First-principles data

We ran r2SCAN on a neutral N vacancy (next to 3 Al, 2 Sc and 1 Y) in YScAlN3 [P1] (24-atom cell, from the pure elements) and found that its formation enthalpy is 3.74 eV.
When the (101̄0) LaNaTe₂ surface [R3̄m] (7.9 Å slab) is calculated with r2SCAN, the electron affinity χ is 3.58 eV.
When a neutral Te antisite on the Se site (Te_Se) (3-fold site) in a sheet of ScSb₃Se₂Te₄ (periodic cell with 20 atoms) is calculated with revPBE (remark: doubtful), the electron affinity χ is 3.79 eV.
We ran r2SCAN on a neutral Ge-site vacancy (V_Ge) (site 2 of 3) in Sn₂Si₃Ge₅ [Cm] (periodic cell with 30 atoms) and found that its mean outward relaxation of the nearest neighbours around the defect is -0.485 Å and its maximum change in position of a host atom is 1.807 Å.